r²SCAN+rVV10 run on CsNa5Se3 [Cmcm] finished: E_form = -1.2 eV atom⁻¹
r²SCAN+rVV10 run on Fr2NaLuCl6 [Fm-3m] finished: E_form = -2.5 eV atom⁻¹
r²SCAN run on Ac4AuO7 [C2/m] finished: E_form = -3.1 eV atom⁻¹
r²SCAN run on Zr5Sn3C [P63/mcm] finished: E_form = -0.8 eV atom⁻¹
r²SCAN run on Zr4Co3Si [Pm] finished: E_form = -0.4 eV atom⁻¹
r²SCAN run on Sc2Rh5SnB2 [P4/mbm] finished: E_form = -0.9 eV atom⁻¹
r²SCAN+rVV10 run on Ni4Co2PdSe12 [C2/m] finished: E_form = -0.3 eV atom⁻¹
r²SCAN run on Zr3NiRh2 [Cmmm] finished: E_form = -0.6 eV atom⁻¹
r²SCAN+rVV10 run on KGdSe4 [P4/nbm] finished: E_form = -1.4 eV atom⁻¹
r²SCAN run on Zr6TaIn5 [Cmmm] finished: E_form = -0.3 eV atom⁻¹
r²SCAN+rVV10 run on La6AsSe2S3 [C2/m] finished: E_form = -2.3 eV atom⁻¹
r²SCAN run on Pd3Te2Se6 [R-3] finished: E_form = -0.2 eV atom⁻¹
r²SCAN run on Ti5AlTe2 [I4/mcm] finished: E_form = -0.6 eV atom⁻¹
r²SCAN run on Mg4PtGa3 [Pmm2] finished: E_form = -0.4 eV atom⁻¹
r²SCAN run on Cu2Zn8Al [C2/m] finished: E_form = 0.0 eV atom⁻¹
r²SCAN run on La5YIn3 [P63/mcm] finished: E_form = -0.5 eV atom⁻¹
r²SCAN+rVV10 run on C28H26N4O4 [P-1] finished: E_form = -0.1 eV atom⁻¹
r²SCAN run on Fr2NaGa3F12 [R-3m] finished: E_form = -3.0 eV atom⁻¹
r²SCAN run on Li2AgSbS4 [I-4] finished: E_form = -0.7 eV atom⁻¹
r²SCAN+U run on RbFePdF6 [P312] finished: E_form = -2.3 eV atom⁻¹
r²SCAN+U run on Rb2Y2NpO6 [C2/m] finished: E_form = -3.2 eV atom⁻¹
r²SCAN run on TiIr5Al4 [P4/mmm] finished: E_form = -1.0 eV atom⁻¹
r²SCAN+rVV10 run on SnBiAsS [Pmm2] finished: E_form = -0.2 eV atom⁻¹
r²SCAN run on CoPd5 [R32] finished: E_form = 0.0 eV atom⁻¹